First-principles data

crystal & symmetry & system & functional & remark & result \\
\hline
MgZnSiO4 & Imma & - & rigid-ion Morse (force field) & - & bulk elastic modulus 177 GPa \\
SnS & - & sheet, +3.2% uniaxial strain along a shortest lattice vector & DFT (LDA) & doubtful: the k-points may have missed a band edge, or a crossing of bands & electron affinity (EA) 3.60 eV \\
BiLa$_4$Sb$_3$ & Pm-3m & -1.5% uniaxial strain along [001] & DFT-PBE & - & elastic strain energy 3.000 meV per atom; uniaxial stress σ (positive in tension) -1.800 GPa \\
BiSb$_3$SeTe$_5$ & Cm & -3% biaxial strain in the (100) plane & SevenNet-0+D3(BJ) (machine-learned potential) & - & elastic strain energy 9.319 meV per atom; average in-plane stress (tensile positive) -1.614 GPa \\
ordered Hf$_{0.5}$Zr$_{0.5}$O$_2$ & P-4m2 & at 20 GPa & DFT-PBE & - & elastic stiffness c33 458.6 GPa; elastic stiffness c44 63.61 GPa; ν$_H$ 0.324; longitudinal wave speed c$_L$ in a polycrystal 6.879 km/s; transverse wave speed c$_T$ in a polycrystalline solid 3.509 km/s; Debye temperature (elastic) 536.6 K \\
AuCuSb$_2$ & P-3m1 & - & DFT-PBEsol & - & E$_f$ -0.04 eV/atom \\
Pt3Zn5 & Pmm2 & +0.75% biaxial strain in the (001) plane & DFT-PBE & - & unit-cell edge length a 4.576 Å; b 5.678 Å; unit-cell edge length c 4.601 Å; calculated density 12.67 g cm⁻³; mean NN distance 2.640 Å; shortest Zn–neighbor distance in the first coordination shell 2.618 Å \\
O$_5$Ti$_3$ & C2/m & - & DFT (LDA) & doubtful & density of states within about 0.4 eV of the Fermi energy 0.403 states/eV per atom \\
ordered Sn$_{0.25}$Ge$_{0.625}$Si$_{0.125}$ & P3m1 & +2.25% shear strain between [11-20] and [1-100] & GFN1-xTB (tight binding) & - & elastic strain energy 0.890 meV per atom; shear stress 0.502 GPa \\
MnSiY & P4/nmm & - & DFT-PBE & - & E$_f$ -0.60 eV/atom \\
HgZnS2 & R3m & - & PET-OMat-S (machine-learned potential) & without LO-TO splitting & maximum zone-center phonon frequency (no LO-TO splitting) 306 cm^-1 \\
BrClLiNa & R3m & at 1 GPa & DFT-PBE & without LO-TO splitting & maximum zone-center phonon frequency (no LO-TO splitting) 299 cm^-1 \\